Calculated properties

non-crystalline HfO₂ with 6.7 surface OH per nm², reaction O-Hf(NEtMe)3* + H2O → O-Hf(NEtMe)2(OH)* + HNEtMe (co-reactant's ligand exchange; following O-H* + Hf(NEtMe)4 → O-Hf(NEtMe)3* + HNEtMe; the grafted Hf is bonded to two O and one OH of the surface), periodic surface cell, 1.19 nm²
functional: rev-vdW-DF2//r²SCAN+rVV10
remark: not checked against measurements; one patch of a glass that a learned potential made; the reference surface relaxed to a lower form
adsorption energy before reaction (negative if bound): -0.72 eV
reaction energy (from the separated reactants to the separated products): -0.51 eV
reaction energy (from the separated reactants to the separated products, at the best site found): -0.63 eV
reaction energy (from the separated reactants to the adsorbed products, before desorption): -1.00 eV
desorption energy of the gaseous product: 0.50 eV

triclinic Ge₄SeS₃ [P-1, No. 2], Na_Ge, ordered alloy, Wyckoff position 2i, coordinated by 3 S at an average distance of 2.44 Å
functional: r²SCAN+rVV10
distance from the Na atom to its nearest neighbour, S (charge -1): 2.74 Å
displacement of the Na atom from the lattice site (charge -1): 0.27 Å

amorphous Ga-Zn oxide (Ga:Zn = 1:1), Zn atom (bonded to 4 O; 2.92 Å from the defect) at an O vacancy holding two H (charge +2; as one H on metal and a hydroxyl; the missing O was bonded to 1 Ga and 2 Zn; nearest metals Ga at 1.7 Å, Zn at 2.1 Å, Zn at 2.1 Å, Zn at 2.9 Å and Zn at 3.8 Å)
functional: DFT-r2SCAN
remark: not checked against measurements; a learned potential made the glass; without the cell's charged background, about 0.2 eV higher per unit of positive charge; with the core hole its sign may differ
initial-state Zn 1s binding-energy shift (relative to its element's mean in the defect-free film): 0.24 eV
initial-state Zn 1s binding-energy shift (relative to the same atom without the defect): 0.14 eV

Al in place of Mo at the coincidence heterointerface of tetragonal MoSi₂(110) and O-terminated trigonal α-quartz SiO₂(0001), 1 solute per 1.59 nm², 9:7 surface unit cell match, twist angle 19°, SiO₂ strain 4.4% and 4%
functional: RPBE
remark: not checked against measurements; an idealized interface, with no sites tried inside the SiO2; the partner has distorted
segregation energy from a substitutional site in bulk MoSi2 (negative if bound) (most stable site): -4.30 eV

hydroxylated α-cristobalite SiO₂(101) (single silanols, 4.9 OH/nm²), band of the Si-O stretch of O bonded to B and Si (mixed with the B-O stretch of O bonded to B and Si; the lower in wavenumber of 2 such; one mode per cell) at the reacting site after the step B-O-H* + Hf(NMe2)4 → B-O-Hf(NMe2)3* + HNMe2 (earlier: BCl3 binds at O-H and loses Cl as HCl, then H2O replaces the grafted group's Cl with OH, releasing HCl (twice)), supercell cross-section 1.6 nm²
functional: rev-vdW-DF2
remark: such values missed their lab check in r2SCAN+rVV10; the product may have lower forms
harmonic wavenumber: 780 cm-1

cubic ZrN [Fm-3m, No. 225], freestanding [100]-oriented nanowire, 1.03 nm in diameter,, longitudinal transport at 300 K, one 32-atom Zr₁₆N₁₆ unit per period, from projections onto atom-centered spheres
functional: DFT-r2SCAN
share of the ballistic conductance (on the undercoordinated atoms): 69.0 %

reaction Co(tmeda)Cl2* → CoCl2* + tmeda* on Co/Si-terminated CoSi(100) precovered with 14.1 Si per nm², 1.56 nm² cell, tmeda: tetramethylethylenediamine
functional: optB88-vdW//rev-vdW-DF2
remark: the same calculation in rev-vdW-DF2 missed its lab check on clean surfaces' barriers; the surface itself rearranges; a lower path, on which other bonds change too, may exist; only an estimate, as no saddle converged; further bonds break past the saddle
energy of the transition state relative to the gas-phase reactant: -1.64 eV

bare Pd(111), O atom (in C5MoO5; bonded to C; O-C 1.16 Å; one of 3 alike) of reacted Mo(CO)6 (split into C5MoO5 (on Pd) and CO (on Pd)), coverage 0.95 per nm²
functional: PBEsol ΔSCF on r²SCAN+rVV10 geometries
remark: not checked against measurements; other products may be lower
core-level O 1s binding-energy shift (relative to O bonded to C in gaseous hexacarbonylmolybdenum, after adding the adsorbate-free surface's work function): -3.09 eV

amorphous 2:1:1 indium-gallium-zinc oxide, Zn atom (neighbours O at 1.82, 1.95, 2.01 and 2.12 Å; nearest metal Ga at 2.83 Å; 3.87 Å from the defect) at interstitial H (charge +1; as a hydroxyl; nearest metals Zn at 2.5 Å, In at 2.5 Å, Ga at 2.7 Å, In at 2.7 Å and In at 2.9 Å)
functional: DFT-r2SCAN
remark: such values missed their lab check; a learned potential made the glass; includes a lasting rearrangement of the glass
quadrupole coupling C_Q of ⁶⁷Zn: -30.8 MHz
field-gradient asymmetry η: 0.58

diffusion of the Sc self-interstitial along the coincidence interface of Al3Sc(111) with N-terminated wurtzite AlN(000-1), matched at 4:13 surface cells, rotated by 13.9°, AlN strained by 3.2% and 3.2%
functional: DFT-PBEsol
remark: the same calculation in r2SCAN missed its lab check; an idealized interface; the defect's lowest form includes an antisite, and might come apart
segregation energy from the same defect in bulk Al3Sc (negative if bound): -4.22 eV

the reaction Ru(dmbd)(CO)3* → Ru(CO)3* + dmbd* on Ru(10-15) precovered with 1.2 dmbd per nm², 1.69 nm² cell, dmbd: 2,3-dimethylbutadiene
functional: harmonic transition-state theory on optB88-vdW//rev-vdW-DF2
remark: the same calculation in rev-vdW-DF2 missed its lab check on clean surfaces' barriers; may be too fast, as any rise to the separated fragments isn't counted
log10 of the reaction probability per collision from the gas (300 °C, if the layer doesn't block it): 0.0

hydroxylated α-Al2O3(0001), with 15.3 bridging OH per nm², N atom (in a molecule with no bond to the surface; bonded to 2 C and Zr; accepting an H bond from O; one of 3 alike) of intact adsorbed ZrCp(NMe2)3, coverage 0.73 per nm²
functional: r²SCAN on r²SCAN+rVV10 geometries
Bader charge of N (ground state): -1.30 e
Bader charge of N (with the core hole, counting its charge): -1.21 e
adsorbate's gain of Bader electrons with the core hole (which overstates the charge transfer): 0.07
range of the initial-state N 1s shifts over the like atoms (highest less lowest): 0.21 eV

the reaction SiHCl* → SiH* + Cl* on Rh(100)
functional: harmonic transition-state theory on optB88-vdW//rev-vdW-DF2
remark: the same calculation in rev-vdW-DF2 missed its lab check on barriers; the saddle is mainly another motion than the bond's breaking
log10 of the forward rate constant in s⁻¹ (200 °C): 11.9
log10 of the forward rate constant in s⁻¹ (300 °C): 12.0
log10 of the forward rate constant in s⁻¹ (400 °C): 12.0
log10 of the backward rate constant in s⁻¹ (300 °C, per site at unit coverages): 2.0

amorphous ZrF₄, reaction Zr(C2H5)3* + F* + Zn(C2H5)2(g) → Zr(C2H5)4* + ZnF(C2H5)(g) at a top Zr atom (originally bonded to 6 F), 1.39 nm^2 surface supercell
functional: HSE06-D3(BJ)//r²SCAN+rVV10
remark: not checked against measurements; one site of one small amorphous model
reaction energy of the ligand's uptake: 1.70 eV

decomposition of SiH₂Cl₂* to SiH₂Cl* + Cl* over silicon-terminated NiSi₂(111) with preadsorbed nickel (15.6 atoms/nm²), cell cross-section 1.15 nm^2
functional: r²SCAN+rVV10//rev-vdW-DF2
remark: the same calculation in rev-vdW-DF2 missed its lab check on clean surfaces' barriers
reverse activation barrier from the separately adsorbed products: 0.45 eV
energy of the transition state relative to the gas-phase reactant: -2.03 eV

a free-standing (111) film of 2 cation layers cut from non-polar orthorhombic (Pbcn) Hf0.5Zr0.5O2, indexed on a 4.9 × 5.7 × 5.2 Å cell, Hf and Zr in alternate planes, bare
functional: r²SCAN+rVV10
remark: not checked against measurements; it may have no barrier to the lower form; only metastable
mean cation Bader charge in cation layer 1 (counted from the face with the higher vacuum level): 2.62 e
mean cation Bader charge in cation layer 2 (counted from the face with the higher vacuum level): 2.62 e

GaAs, (B_Ga + Ga_As) complex, charge -1, spin 1/2, about Cs symmetry, nucleus: As with 4 Ga at 2.46 Å, 8.01 Å from the atom with the most spin, mean of 2 alike
functional: DD-PBE0 on HSE06 geometries
net spin on the atom (in its Voronoi cell): 0.022 electrons

the sublimation Zn2(C7H21N2SSi2)2(Me)2(s) → Zn2(C7H21N2SSi2)2(Me)2(g) (C7H21N2SSi2 has SMILES C[S+]([N-][Si](C)(C)C)[N-][Si](C)(C)C), molecular crystal, space group P21/c, 4 formula units per primitive cell
functional: rev-vdW-DF2
remark: this method missed its lab check on differences between like compounds; this functional's sublimation energies depend on the pseudopotentials
static sublimation energy (no vibrations): 138.6 kJ/mol
sublimation enthalpy at 298 K (estimated as the static energy minus 2RT): 133.7 kJ/mol
energy to separate the crystal into unrelaxed molecules: 145.4 kJ/mol
energy change of a free molecule on relaxing from its shape in the crystal: -6.8 kJ/mol

β-Ga2O3 [C2/m], vanadium (V, which isn't a vacancy) on Ga's site, on the Ga site with 4 O neighbours at a mean 1.84 Å, net spin 0 μB at charge +2 and 1 μB at charge +1, in a metastable form at charge +1
functional: DFT-r2SCAN
remark: this method missed its lab check
transition level above valence band (+2/+1): 1.47 eV
transition level below conduction band (+2/+1): 1.55 eV

thermal ALD of HfSi on Si-terminated HfSi(210) (axes b < c < a) from HfCp2Cl2, then Si2H6, doses: 10 Pa for 2 s then 100 Pa for 10 s, with 5 s purges
functional: a mean-field microkinetic model on RPBE//rev-vdW-DF2 (worse than guessing on published processes)
remark: this model missed its lab check; the model has no sink for the precursor's carbon, so any that stays limits growth; no growth of HfSi, with solid SiC favoured; that may be false, as this functional puts deposition too far uphill
net Hf growth per cycle (300 °C): 0.00 atoms/nm²
net Si growth per cycle (300 °C): 0.00 atoms/nm²

KTaO3 [Pm-3m], cubic perovskite structure, in tension along [100], other stresses relaxed
functional: RPBE
remark: past the first instability in r2SCAN
true tensile stress (at 15% tensile strain): 25.3 GPa
true tensile stress (at 17.5% tensile strain): 26.2 GPa
true tensile stress (at 20% tensile strain): 26.6 GPa
true tensile stress (at 22.5% tensile strain): 26.6 GPa
true tensile stress (at 25% tensile strain): 26.3 GPa
true tensile stress (at 27.5% tensile strain): 25.8 GPa

the reactant complex of the gas-phase ligand exchange TaH3I2 + AlH3 → TaH4I + AlH2I, singlet
functional: ωB97X-D3(BJ)
entropy at 298 K and 1 bar relative to the separated reactants: -176.4 J/(mol K)
Ta-Al distance (additional bond between the two reactants): 2.53 Å
Ta-Al Mayer bond order (additional bond between the two reactants): 0.66
Ta-H distance (additional bond between the two reactants): 1.95 Å
Ta-H Mayer bond order (additional bond between the two reactants): 0.40
H-Al distance (additional bond between the two reactants): 1.69 Å

substitutional Ag on the W site in amorphous WN, mean of the per-site values
functional: RPBE on r²SCAN geometries
remark: not checked against measurements; a learned potential made the glass; only 2 sites gave a value; sites were chosen for an easy hop of the host's atom
binding energy to a neighbouring W vacancy (positive if they attract): 0.08 eV

free-standing TiO₂(110) (α-PbO₂-type parent phase, Pbcn, No. 60, thickness of 4 cation layers), hkl in the 4.5 × 5.5 × 4.9 Å cell setting, 2 H₂O/35 Å² adsorbed on each face
functional: PBEsol on r²SCAN+rVV10 geometries
remark: not checked against measurements; these methods wrongly put other TiO2 phases below rutile
energy relative to the bulk rutile (P42/mnm) phase and free H2O at 0 K: -86.4 meV per cation
energy of the crystal that it was cut from relative to the bulk rutile (P42/mnm) phase: -23.0 meV per cation